Computed values

intermetallic NiPd₄Ag₃ (Fmmm, #69) / r2SCAN (remark: doubtful: it includes the strain energy of another functional's geometry) / E_mix (ref. Pd₅Ag₃ and Ni₅Ag₃, both Fmmm): -5.137 meV/atom